Calculated properties

With HISS, we obtain for In4ZnP4S (R3m) a calculated band gap by HISS of 1.73 eV and a calculated excess of the least direct gap over the band gap by HISS of 0.00 eV.
With DFT-r2SCAN, we obtain for interstitial He in Ti2CBi (P63/mmc) a binding energy of one added He atom of -3.14 eV, a volume that one added He atom takes up of 11.6 Å³ and a change of the cell's net moment with one He atom added of 0.54 μB.
Calculations on lanthanum yttrium oxide (Ibca) with DFT-HSE06 yield a net magnetic moment of 0.00 μB per atom.
With r²SCAN+rVV10, we obtain for the (10-1) surface plane of ZnCsBr3 (C2/c) an adsorption energy of CO by the try's functional of -0.19 eV.
With DFT-HSE06, we obtain for Hg3MgS4 (P-43m) a calculated band gap of 1.37 eV.
Calculations on the (01-12) surface plane of Pd3Te8 (R-3) with r²SCAN+rVV10 yield a work function of 4.77 eV.
With r²SCAN+rVV10, we obtain for a neutral vacant sulfur site in BeHgS2 (I-42d) (sulfur chemical potential at its upper limit) a formation energy of 2.04 eV.
With DFT-r2SCAN, we obtain for AlSc3C2 (P63/mmc) a formation energy of -0.48 eV per atom.
Calculations on orthorhombic strontium molybdate(IV) with DFT-r2SCAN yield a density of 6.09 g/cm³, an energy above competing phases of -8 meV/atom, a cohesive energy of 5.83 eV/atom and a states at Fermi level of 0.30 per eV per atom. As measured, SrMoO3 (perovskite, Pm-3m) has a density of 6.12 g/cm³ (from unit-cell volume).
With DFT-PBEsol, we obtain for Al3Nb2Hf3 (P63/mcm) a bulk modulus of 134 GPa.
Calculations on Cd2Cu2Ba2S5 (C2/m) with DFT-r2SCAN yield an electronic permittivity by r2SCAN of 6.88.
Calculations on the (310) surface plane of CaBaSb3 (Pnna) with r²SCAN+rVV10 yield a surface energy of 0.52 J/m².